{"compound": "Cs2PdSeTe", "space_group": "Cm", "system": "bromine at the tellurium position, sublattice concentration 1/7", "method": "HISS", "calculated max. energy gap near EF [eV]": 1.287, "calculated HOMO-LUMO gap [eV]": 1.287, "net spin magnetisation per cell [Bohr magnetons]": 1, "largest local spin magnetic moment μ_spin [Bohr magnetons]": 0.573}
{"compound": "SrCa2Ga2", "space_group": "P4/mbm", "method": "HSE06", "density of states within about 0.4 eV of the Fermi energy [states/eV per atom]": 0.570}
{"compound": "NaZnAsO4", "space_group": "I-4", "system": "(100) slab, 5.1 Å thin film", "method": "PBEsol", "specific surface energy [J/m^2]": 0.35}
{"compound": "Sc8C2TeSeS2", "space_group": "C2/m", "method": "MACE-MPA-0 (machine-learned potential)", "formation energy [eV atom⁻¹]": -1.07}
{"compound": "K2Pd3Te4", "space_group": "Fmmm", "system": "(001) slab, 6.7 Å thin film", "method": "HSE06", "mean nearest-neighbor separation [angstrom]": 2.892, "z_max − z_min of the slab's atomic positions [angstrom]": 3.831, "shortest interatomic distance [angstrom]": 2.624}
{"compound": "LaAg4Si2", "space_group": "P2/m", "method": "r2SCAN", "density of states within about 0.4 eV of the Fermi energy [states/eV per atom]": 0.326}
{"compound": "CaFeO2Cl", "space_group": "C2/m", "system": "(100) slab, 9.4 Å thin film", "method": "PBEsol", "remark": "not the ground state", "specific surface energy [J/m^2]": 0.56}
{"compound": "FeW3", "space_group": "Fm-3m", "method": "r²SCAN+rVV10", "density of states within about 0.2 eV of the Fermi energy [states/eV per atom]": 0.524, "average band velocity magnitude at EF [10⁵ m/s]": 3.406, "spin polarization near the Fermi level [%]": 18.97, "largest local spin magnetic moment μ_spin [Bohr magnetons]": 2.438}
{"compound": "VCu8", "space_group": "I4/mmm", "method": "PBEsol", "remark": "not the ground state", "formation energy [eV atom⁻¹]": 0.12}
{"compound": "Zr2S", "space_group": "P-3m1", "system": "(11-20) slab, 10.6 Å thin film", "method": "HISS", "density of states within about 0.2 eV of the Fermi energy [states/eV per atom]": 0.426}
{"compound": "Mo2Cr3Fe", "space_group": "R-3m", "system": "neutral carbon interstitial, 24-site supercell, all Δμ = 0 relative to the elemental phases", "method": "SevenNet-0 (machine-learned potential)", "remark": "doubtful", "ΔEf [eV]": 0.45}
{"compound": "Ti4Ru5Ge", "space_group": "P4/mmm", "system": "(101) slab, 6.0 Å thin film", "method": "r2SCAN", "mean nearest-neighbor separation [angstrom]": 2.449, "z_max − z_min of the slab's atomic positions [angstrom]": 5.067, "shortest interatomic distance [angstrom]": 2.385}
{"compound": "CaCO3-IIIb", "system": "(001) slab, 12.4 Å thin film", "method": "HSE06", "CBM depth below vacuum [eV]": 0.93}
{"compound": "K2ThAu2Te4", "space_group": "C2/m", "system": "(100) slab, 8.1 Å thin film", "method": "HSE06", "CBM depth below vacuum [eV]": 3.66}
{"compound": "Pd12InSb3", "space_group": "P4/mmm", "system": "neutral palladium-on-antimony antisite (site 2 of 2), 32-site supercell", "method": "PBEsol", "density of states within about 0.4 eV of the Fermi energy [states/eV per atom]": 0.533}
{"compound": "YAgSSe", "space_group": "P21", "method": "LDA", "remark": "doubtful: it includes the strain energy of another functional's geometry", "formation energy [eV atom⁻¹]": -1.32}
{"compound": "Sn3Ge3Si", "space_group": "Cm", "method": "HSE06", "formation energy [eV atom⁻¹]": 0.07}
{"compound": "InGaSSe", "space_group": "P2/m", "system": "(100) surface, 18.9 Å film", "method": "HSE06", "remark": "doubtful", "WF [eV]": 4.74}
{"compound": "CaLa4Ag5", "space_group": "P4/mmm", "method": "r2SCAN", "density of states within about 0.4 eV of the Fermi energy [states/eV per atom]": 0.871}
{"compound": "Li2BeGeSe4", "space_group": "I-4", "method": "MACE-MPA-0+D3(BJ) (machine-learned potential)", "formation energy [eV atom⁻¹]": -0.82}
{"compound": "La2AuGe", "space_group": "P4/mmm", "method": "r2SCAN", "cell length a [angstrom]": 3.765, "c lattice constant [angstrom]": 7.533, "ρ [g/cc]": 8.512, "mean nearest-neighbor separation [angstrom]": 3.246, "shortest interatomic distance [angstrom]": 3.230}
{"compound": "CsCaAt3", "space_group": "Cmcm", "system": "I substituting for At (4-fold site), 5.56% I", "method": "r²SCAN0", "calculated max. energy gap near EF [eV]": 4.740, "calculated HOMO-LUMO gap [eV]": 4.740}
{"compound": "Ag3Sn", "space_group": "P63/mmc", "system": "neutral tin-on-silver antisite, 24-atom supercell, Sn-rich conditions", "method": "PET-MAD-S 1.6 (machine-learned potential)", "ΔEf [eV]": 0.62}
{"compound": "ZrSSe", "space_group": "Pnma", "method": "r2SCAN", "cell length a [angstrom]": 9.829, "unit cell dimension b [angstrom]": 3.934, "c lattice constant [angstrom]": 6.800}